{"formula": "ZnGePAs", "sg": "I212121, no. 24", "case": "boron substitutional on germanium (B_Ge), 1 in 8", "xc": "DFT-r2SCAN", "theoretical maximum gap around the Fermi energy [eV]": 1.223, "theoretical energy of the lowest unoccupied state relative to the highest occupied state [eV]": 0.000}